Compound	Case	Theory	Remark	Segregation energy from the same defect in bulk MoSi2 (negative if bound) [eV]
diffusion of the Si self-interstitial along the coincidence interface of tetragonal MoSi2(110) with Ru(0001)	7:19 lattice match, 4.2° rotation, strains of 1.6% and 1.3% in Ru	RPBE	the same calculation in r2SCAN missed its lab check; an idealized interface; metastable, as the host can rebuild around the defect; the defect probably lies lower away from the interface	-3.24
diffusion of the Si self-interstitial along the coincidence interface of tetragonal MoSi2(110) with β-Si3N4(0001)	matched at 3:1 surface cells, rotated by 29.9°, Si3N4 strained by 3.1% and 2.8%	RPBE	the same calculation in r2SCAN missed its lab check; an idealized interface	-5.70
diffusion of the Mo self-interstitial along the (211) twin boundary in C11b MoSi2	-	DFT (r2SCAN)	not checked against measurements; the defect's lowest form includes an antisite, and might come apart	-5.20
diffusion of the Si self-interstitial along the coincidence interface of tetragonal MoSi2(110) with bcc Ta(110)	matched at 3:7 surface cells, rotated by 24.7°, Ta strained by 1.4% and -3.1%	RPBE	the same calculation in r2SCAN missed its lab check; an idealized interface	-3.47